Calculated properties

Cs4RaU3O12 (Im-3) / r2SCAN meta-GGA / ρ_calc: 7.32 g/cc / energy relative to the most stable decomposition products: 48 meV/atom / crystal binding energy relative to isolated atoms: 5.69 eV/atom
BePdBr4 (C2/c) / HSE06+D3 / calculated electronic band gap: 2.40 eV
tetragonal Ag2CuO4 (P4/m) / r2SCAN meta-GGA / formation enthalpy: -0.23 eV/atom
NaCr2O4 (P21/m) / r²SCAN+U (remark: the magnetic order is undecided) / maximum magnetic moment on an individual atom: 2.14 Bohr magnetons / magnetisation μ_0M: 0.71 T / magnitude of the spin polarisation of the Fermi-level density of states: 100 % / energy change from FM to the most stable non-FM ordering: 1 meV per magnetic atom